First-principles data

With DFT-HSE06, we obtain for the (110) surface of Ca3MgAg2 (P4/mmm) (10.3 Å film) an electronic density of states near the Fermi level (within about 0.2 eV) of 0.640 states/eV per atom.
Calculations on a neutral vacant vanadium site (next to 4 Al, 2 Co and 8 V) in V2CoAl (No. 139) (32-atom supercell) with DFT-r2SCAN (remark: doubtful) yield a mean radial shift ⟨Δr⟩ of the defect's first neighbours (negative if inward) of -0.015 angstrom and a largest displacement of a host atom of 0.049 angstrom.
With SCAN+rVV10, we obtain for a Cs3H2F(001) slab (No. 71) (film thickness 19.6 Å) a theoretical Eg^dir of 2.738 eV.
With DFT-r2SCAN, we obtain for MgZnCdSe2Te (No. 36) an average distance from Cd to its 4 nearest neighbors of 2.708 angstrom.
Calculations on La2FeAlO6 (I4/m) with r2SCAN+rVV10 (remark: not the ground state; doubtful) yield a CBM effective mass of 2.28 m0.
With DFT-HSE06, we obtain for Mg2AgGaSe3S (No. 8) a calculated density of 4.156 g/cc, a mean nearest-neighbour (NN) spacing of 2.415 angstrom, a lattice constant a of 8.398 angstrom, a b lattice parameter of 8.406 angstrom, a c of 6.972 angstrom and a conventional unit-cell parameter β of 126.5 degrees.
Calculations on As replacing O in tetragonal spinel nickel rhodite (1 in every 16 substituted) with DFT-HSE06 yield an electronic density of states near the Fermi level (within about 0.4 eV) of 0.053 states/eV per atom, a spin polarization ratio near the Fermi energy of -58.29 %, a total spin magnetic moment of the cell of 7 Bohr magnetons and a largest on-site spin moment of 1.718 Bohr magnetons.
With DFT (LDA), we obtain for SnGe2Si2C (No. 8) (remark: doubtful: it includes the strain energy of another functional's geometry) an alloy formation enthalpy from the Cm parent compounds Ge3Si2C and Sn3Si2C of 43.95 meV atom⁻¹.
Calculations on InAlSe3 (No. 160) with HSEsol yield a theoretical Eg of 1.5 eV.
Calculations on a neutral Zr interstitial in HfZrC2 (P-3m1) (36-atom cell) with optB88-vdW yield an electronic density of states near the Fermi level (within about 0.4 eV) of 0.217 states/eV per atom.
Calculations on ordered PbCdS1.5Te0.5 (No. 8) with DFT-r2SCAN yield a shortest interatomic contact of 2.658 angstrom.
Calculations on a Rh2Ga2Ge(10-10) slab (No. 164) (film thickness 10.7 Å) with AM05 (remark: doubtful: it includes the strain energy of another functional's geometry) yield a surface energy per unit area of 1.6 J m-2.